Q: What does r²SCAN give for PbNiY (Pnma)?
A: The CIELAB lightness L* is 72, the a* is 1, the b* value is 1 and the CIELAB chroma is 2.

Task: estimate the r2SCAN+rVV10 shifted to the HSE06 gap result for Sr3SiAs4 (Pnma).
Answer: n∞ 3.32, high-frequency dielectric constant 11.0, optical constant n at 589 nm 4.74, optical birefringence (λ → ∞) 0.379, Δn at 589 nm 0.954 and photon energy at which the direct absorption coefficient reaches 1 μm⁻¹ 1.77 eV

Q: What does r²SCAN give for YLaCa (P4/nmm)?
A: The Drude plasma energy ħΩ_p is 1.92 eV, the root-mean-square Fermi velocity is 2.24 ×10⁵ m/s, the resistivity–mean free path product (ρλ) is 32.1 ×10⁻¹⁶ Ω m², the minimum plasma energy ħω_p is 1.58 eV, the largest intraband plasma frequency is 2.07 eV and the best-axis ρλ is 27.7 ×10⁻¹⁶ Ω m².

Q: What does r²SCAN give for AlZn3Au4La2 (P-4m2)?
A: The (ρλ)_max (worst transport axis) is 27.4 ×10⁻¹⁶ Ω m².